| Crystal | Space group | Case | Method | Electron affinity (EA) [eV] |
|---|---|---|---|---|
| (11-20)-oriented As1 Ga1 S1 Zn1 surface | R3m | 5.9 Å film | r²SCAN+D3(BJ) | 4.28 |